Computed values

r²SCAN predicts that the (010) surface of Fe3CoPdNi [Cm] (5.4 Å film) (remark: doubtful: it includes the strain energy of another functional's geometry) has a surface energy of 2.24 J/m2.

LDA gives the (110) surface of chalcopyrite CuAlS2 [I-42d] (5.6 Å film) (remark: doubtful: it includes the strain energy of another functional's geometry) a surface energy of 0.70 J/m2.

PBE predicts that a (100)-oriented ordered AlP0.5As0.5 surface [P-4m2] (6.0 Å film) has a surface energy of 0.85 J/m2.

r2SCAN+rVV10 gives a (100)-oriented FeB-type titanium monosilicide surface [Pnma] (6.5 Å film) a surface energy of 2.65 J/m2.

rSCAN gives a (11-20)-oriented ordered In0.4Ga0.6P surface [R3m] (7.9 Å film) (remark: doubtful: it includes the strain energy of another functional's geometry) a surface energy of 0.73 J/m2.

PBEsol predicts that a (010)-oriented MoFeAl6 surface [C2/m] (5.5 Å film) (remark: doubtful) has a surface energy of 1.88 J/m2.

MACE-MPA-0 (machine-learned potential) predicts that the (110) surface of InAlN2 [I-42d] (9.9 Å film) has a surface energy of 1.69 J/m2.

PBE gives the (100) surface of Pt2Ge3 [Pnma] (8.2 Å film) (remark: doubtful: it includes the strain energy of another functional's geometry) a surface energy of 1.53 J/m2.

r²SCAN gives the (10-10) surface of HfN (hafnium nitride) [P6_3/mmc] (5.4 Å film) a surface energy of 2.09 J/m2.

PBE gives a (0001)-oriented Mn3Sn surface [P6_3/mmc] (8.6 Å film) a surface energy of 1.51 J/m2.

PET-OMAD-S (machine-learned potential) gives a (010)-oriented BaSnS2 surface [P2_1/c] (17.8 Å film) a surface energy of 0.21 J/m2.

SevenNet-l3i5 (machine-learned potential) gives a (100)-oriented BaNiS2 surface [P4/nmm] (6.5 Å film) a surface energy of 0.46 J/m2.

PET-OMat-S (machine-learned potential) predicts that a (110)-oriented MnFe2Ni3 surface [Pmmm] (8.1 Å film) has a surface energy of 2.03 J/m2.

PBEsol+D3 gives a (010)-oriented ordered In0.8Ga0.2As surface [Imm2] (10.8 Å film) (remark: doubtful: it includes the strain energy of another functional's geometry) a surface energy of 0.73 J/m2.

PBEsol gives a (010)-oriented ordered Ga0.75Al0.25As0.75Sb0.25 surface [Cm] (8.2 Å film) a surface energy of 0.64 J/m2.

PBE gives a (11-20)-oriented Mg2ZnSTe2 surface [P3m1] (8.7 Å film) a surface energy of 0.15 J/m2.